crystal; symmetry; case; method; E_vac − E_VBM [eV]
Ba2Ge; Pnma; (001) surface, ending in Ba over Ge, from the bulk band edges; HSE06; 1.97
PtZnMgO4; Imma; (001) surface plane, outermost layer Pt2O4, subsurface Zn, from the bulk band edges; r2SCAN; 5.95
Li3NbO4; I-43m; (100) surface, ending in Li3O3 over NbO, from the bulk band edges; r2SCAN; 6.58
fibrous red phosphorus (P); -; (-111) surface plane, outermost layer 12 P, subsurface P, from the bulk band edges; r2SCAN+rVV10; 5.73
ZnCd2MgTe4; I-4; (001) surface plane, outermost layer Cd (out of MgCd), subsurface 2 Te, from the bulk band edges; HSE06; 5.62
InAl3As4; P-43m; (100) surface, ending in Al (out of InAl) over 2 As, from the bulk band edges; r2SCAN; 5.97
hexagonal antiperovskite Ba3SbN; P63/mmc; (11-20) surface, ending in Ba over BaSbN, from the bulk band edges; r2SCAN+rVV10; 2.17
CrMnCuO4; Imma; (011) surface plane, outermost layer Cu, subsurface 3 O, from the bulk band edges; r2SCAN; 5.95
BaRbPS4; Pnma; (100) surface plane, outermost layer RbS2, subsurface Ba, from the bulk band edges; HSE06; 5.27
GaCuTeSe; I2_12_12_1; (011) surface plane, outermost layer Se, subsurface Ga, from the bulk band edges; r2SCAN+rVV10; 5.06
CdPb6TeO10; C222_1; (011) surface plane, outermost layer O (out of CdO), subsurface 2 Pb (out of Pb2O2), 2 O (out of Pb2O2), PbO, Cd (out of CdO) and O, from the bulk band edges; r2SCAN; 5.67
Al2Cu2SeS3; C2; (110) surface plane, outermost layer Se, subsurface Al, from the bulk band edges; HSE06; 6.23
Al7GaO12; R-3; (01-12) surface plane, outermost layer half a layer of O, subsurface 4 O and 4 Al, from the bulk band edges; HSE06; 9.69
CdK6O4; P6_3mc; (11-20) surface plane, outermost layer K (out of KO), subsurface O (out of KO) and K, from the bulk band edges; HSE06; 2.61
YRbS2; R-3m; (10-14) surface plane, outermost layer S, subsurface RbY, from the bulk band edges; r2SCAN+rVV10; 4.93
Ag2SrSiSe4; I222; (010) surface plane, outermost layer 2 Se, subsurface SrAg2Si, from the bulk band edges; HSE06; 4.92
Ga2CuAsSe2; I-4m2; (116) surface plane, outermost layer Ga2CuAsSe2, subsurface Ga2CuAsSe2, from the bulk band edges; r2SCAN; 4.83
SnMn2S4; Cmmm; (110) surface plane, outermost layer half a layer of Mn, subsurface 2 S, from the bulk band edges; HSE06; 5.06
botallackite (copper oxychloride); -; (121) surface plane, outermost layer 3 O, subsurface H3Cl, from the bulk band edges; r2SCAN+rVV10; 5.86
AlCs3As2; P2_1/c; (10-1) surface plane, outermost layer Cs, subsurface Cs and 2 Cs, from the bulk band edges; r2SCAN+rVV10; 1.90
Al2(SeO4)3 (aluminum selenate); R-3; (10-14) surface plane, outermost layer O, subsurface O and AlO, from the bulk band edges; r2SCAN; 8.60
YLa3O6; R-3; (14-50) surface plane, outermost layer O, subsurface LaO, from the bulk band edges; HSE06; 5.18
Sr3Si2As4; C2/c; (11-1) surface plane, outermost layer SrAs, subsurface Sr, from the bulk band edges; HSE06; 2.91
SrGeOSe2; P2_12_12_1; (103) surface plane, outermost layer SrO (out of SrO2Se), subsurface Se, Se, OSe (out of SrO2Se) and GeSe, from the bulk band edges; r2SCAN; 6.12